Formula, Symmetry, Theory, Inverse screening length μ [Å⁻¹]
ordered In0.25Ga0.75N, Pmn2_1, a fit to the RPA's screening (on r2SCAN's bands), 1.39